| crystal | system | functional | remark | Ge-Br separation at the saddle point (bond formed in the reaction) [angstrom] | Ge-H separation at the saddle point (bond formed in the reaction) [angstrom] | interatomic Br-H distance in the activated complex (bond cleaved by the reaction) [angstrom] | r‡(Ge-Ge), bond cleaved in the reaction [angstrom] | lower bound on the imaginary frequency of the transition state [1/cm] |
|---|---|---|---|---|---|---|---|---|
| mono-Br-terminated Ge(111), one Br per top-layer Ge | etch step (*Ge)2GeBr2 + HBr(g) → (*Ge)GeBr3 + *GeH (HBr breaking the Ge-Ge back bond; once the site has reacted with 1 Br2), surface unit cell of 1.25 nm² | r²SCAN+rVV10 | an adsorbed atom starts beneath the surface; includes the strain of a crowded layer; other bonds change too; the saddle covers only a later part of the step | 2.63 | 1.69 | 1.92 | 5.88 | 154 |